DFT results

- LaMoN2 (P4/mmm): DFT-r2SCAN volume 14 Å³ per atom
- Hf₂V₃Si₄ (P2₁/c): DFT-r2SCAN volume 15 Å³ per atom
- YMg₂Zn (Cmcm): DFT-r2SCAN volume 23 Å³ per atom
- CrPdAu₂ (Fm3̄m): DFT-r2SCAN volume 17 Å³ per atom
- CrRu6Ga5 (Cmmm): DFT-r2SCAN volume 13 Å³ per atom
- LaMnSb₂ (P4/nmm): r2SCAN+rVV10 volume 26 Å³ per atom
- Tl₉InTe₆ (I4/m): r2SCAN+rVV10 volume 32 Å³ per atom
- LiSiBS₄ (I4̄): DFT-r2SCAN volume 18 Å³ per atom
- Hf₃Pt₃Sb₄ (I4̄3d): DFT-r2SCAN volume 21 Å³ per atom
- Ti₂AgC (P6₃/mmc): DFT-r2SCAN volume 14 Å³ per atom
- Ni₂HfTe₃ (P2₁/m): r2SCAN+rVV10 volume 24 Å³ per atom
- Sr₁₂Ag₆Al (Im3̄): DFT-r2SCAN volume 37 Å³ per atom
- NbRu₂Zn (Fm3̄m): DFT-r2SCAN volume 14 Å³ per atom
- TlMgMnCl₆ (P3̄): r2SCAN+U+rVV10 volume 25 Å³ per atom
- SrPtGa (Pnma): DFT-r2SCAN volume 22 Å³ per atom
- RbNaPtS₂ (Cmc2₁): DFT-r2SCAN volume 24 Å³ per atom